Sn3C2Ge (I-4m2), +1% uniaxial deformation along [110]
functional: PBE
remark: doubtful
density of states within about 0.2 eV of the Fermi level: 0.087 states/eV per atom

SnSeTe (P63mc)
functional: LAK
density of states within about 0.2 eV of the Fermi level: 0.497 states/eV per atom

GeScSbSe2Te2 (I-4m2), +2.4% uniaxial deformation along [001]
functional: r2SCAN
remark: doubtful
density of states within about 0.2 eV of the Fermi level: 0.126 states/eV per atom

TaNb3N4 (Pmm2)
functional: PBE
remark: doubtful
hole mass (harmonic mean over directions): 0.185 m_e

VSnS4 (Cmmm), at 1 GPa
functional: PBEsol
longest distance from V to its first shell of neighbours: 2.349 Å
change in volume: -1.114 %

Hf3SnO8 (I-42m)
functional: rVV10+U
mean electron mass: 0.62 m_e

WMoP3N (Cm)
functional: PET-MAD-S 1.6 (machine-learned potential)
shear modulus (Hill average): 118.1 GPa
Young's modulus (Hill average): 284.6 GPa
Poisson's ratio (Hill average): 0.205
longitudinal speed of sound in a polycrystal: 6.327 km/s
transverse speed of sound in a polycrystal: 3.854 km/s
elastic Debye temperature: 532.8 K

CoPt2Ni (P3m1), +3% biaxial strain in the (0001) plane, other dimensions held
functional: PBEsol
net moment: 0.83 μB/atom